DFT-r2SCAN gives a Ga atom (bonded to 4 O at 1.82 to 1.87 Å) (the lower in coupling of 2 such) in low-density a-InGaZnO4 (ρ = 5.53 g/cm³) (pristine structure from quench run 2) (remark: such values missed their lab check; a learned potential made the glass; the sign means little, as η is near 1) a quadrupole coupling C_Q of ⁷¹Ga of -18.6 MHz and a field-gradient asymmetry η of 0.90.